Calculated properties

DFT (PBE) predicts that Sc2TaNbN4 [P3m1] (pressure: 5 GPa) has a near-Fermi-level density of states (DOS, window half-width ≈ 0.4 eV) of 0.120 states/eV per atom. RPBE gives Hf2P3I3 [Pm] a near-Fermi-level density of states (DOS, window half-width ≈ 0.2 eV) of 0.177 states/eV per atom.